r²SCAN predicts that hexagonal HfNiAl(11-21) surface (#189) (nonmagnetic calculation) has a surface energy γ of 2.1 J/m2.
r2SCAN+rVV10 predicts that triclinic Tl4SiCS6(11-1) surface (#2) has a surface energy γ of 0.3 J/m2.
r²SCAN predicts that orthorhombic YBiTeO6(102) surface (#19) has a surface energy γ of 0.9 J/m2.
r²SCAN predicts that tetragonal Ti2TcFe(103) surface (#123) has a surface energy γ of 2.7 J/m2.
r2SCAN+rVV10 gives the (001) surface of CsRbCd2Cl6 (Pmn21) a surface energy γ of 0.4 J/m2.
r²SCAN gives hexagonal BaPtAu4(20-21) surface (#187) a surface energy γ of 0.9 J/m2.
r²SCAN predicts that hexagonal HfTaMn4(11-22) surface (#187) has a surface energy γ of 2.3 J/m2.
r²SCAN gives the (01-12) surface of Sr3Rh2O9 (R-3c) a surface energy γ of 0.5 J/m2.